Computed values

[r²SCAN+rVV10 and r²SCAN] ZrSnS4 (#12): frequency ω of the strongest infrared-active mode = 153 1/cm, intensity of the strongest IR band = 1719 km/mol, total infrared intensity = 4045 km/mol, highest polar longitudinal optical phonon frequency = 352 1/cm
[r²SCAN+rVV10 and r²SCAN] KTbS2 (#166): frequency ω of the strongest infrared-active mode = 184 1/cm, intensity of the strongest IR band = 1118 km/mol, total infrared intensity = 1421 km/mol, highest polar longitudinal optical phonon frequency = 302 1/cm
[r2SCAN] RbGa3 (#119): frequency ω of the strongest infrared-active mode = 144 1/cm, intensity of the strongest IR band = 85.8 km/mol, total infrared intensity = 271 km/mol, highest polar longitudinal optical phonon frequency = 270 1/cm
[r2SCAN] AgPS2 (C2/c): frequency ω of the strongest infrared-active mode = 385 1/cm, intensity of the strongest IR band = 290 km/mol, total infrared intensity = 867 km/mol, highest polar longitudinal optical phonon frequency = 500 1/cm